DFT results

Q: What does PET-OMAD-S (machine-learned potential) give for silver aluminum indium oxide (Ag2AlInO4) in C2/m?
A: The Voigt–Reuss–Hill shear modulus is 42.86 GPa, the modulus of elasticity (Hill average) is 116.4 GPa, the maximum phonon frequency at Γ (simulation cell) is 642.0 cm-1, the alloy formation enthalpy from the R-3m parent compounds AgAlO2 and AgInO2 is 49.53 meV atom⁻¹, the Poisson's ratio (Hill) is 0.358 and the longitudinal sound speed in the polycrystalline material is 5.311 km/s.

Task: estimate the PBEsol result for calcium scandium gallium telluride (Ca2Sc3GaTe8) in Pm.
Answer: electron band mass 0.55 m0

Task: estimate the PBEsol result for Sn2GePb5 in Cmm2 (under biaxial strain of +1% in the (001) plane).
Answer: DOS near EF (about ±0.2 eV) 0.231 states/eV per atom, elastic strain energy 0.843 meV atom⁻¹ and mean in-plane stress σ∥ (positive = tensile) 0.341 GPa

Q: What does r2SCAN give for InGa2Al3Sb6 in P3m1?
A: The ρ_calc is 4.888 g/cm3, the average nearest-neighbor distance is 2.683 Å, the unit-cell edge length a is 4.386 Å, the lattice constant c is 21.73 Å and the average Sb-site bond length (first coordination sphere) is 2.691 Å.

Q: What does vdW-DF-cx give for barium yttrium tantalum oxide (Ba2YTaO6) in C2/m (remark: doubtful: it includes the strain energy of another functional's geometry)?
A: The formation energy is -3.60 eV/atom.

Task: estimate the PBEsol result for Li2ZnGeTe2Se2 in P1 (remark: without LO-TO splitting).
Answer: ω_max(Γ) 374 cm-1

Q: What does PBEsol give for Ti2PtPdGa2 in P-6m2 (at 16 GPa)?
A: The lowest zone-centre optic mode frequency (negative when imaginary) is 60.19 cm-1.

Task: estimate the r2SCAN result for the Ir-Pt compound IrPt in R-3m (in the IrRh lattice).
Answer: average nearest-neighbor distance 2.700 Å and average nearest-neighbor distance at the 12-coordinate Pt site 2.702 Å

Q: What does PBEsol give for In3GaBi4 in I-42m?
A: The bulk modulus B0 is 37 GPa.

Q: What does HSE06 give for the Zr-W-Al-Ga compound Zr4W4Al3Ga in Amm2?
A: The DOS near EF (about ±0.4 eV) is 0.374 states/eV per atom.

Q: What does PBEsol+U give for lithium copper oxide (Li5CuO4) in C2/m (under biaxial strain of -1.5% in the (100) plane)?
A: The average volume per atom is 9.4 Å3/atom.

Task: estimate the r2SCAN result for the Sc-Ni-Pd compound Sc2NiPd in P4/mmm.
Answer: mean Fermi speed 6.119 10⁵ m/s

Q: What does PBEsol give for tantalum zirconium tungsten silicide (TaZrWSi6) in Fmm2?
A: The average volume per atom is 14.6 Å3/atom.

Q: What does r2SCAN give for barium scandium oxide (Ba2Sc2O5) in C2/m?
A: The average nearest-neighbor distance at the 5-coordinate Sc site is 2.073 Å.

Task: estimate the HSE06 result for LiAgZnSiSe3Te in P1.
Answer: lowest zone-centre optic mode frequency (negative when imaginary) 48.98 cm-1

Task: estimate the revM06 result for AgCN in R3m.
Answer: computed Eg^dir 6.995 eV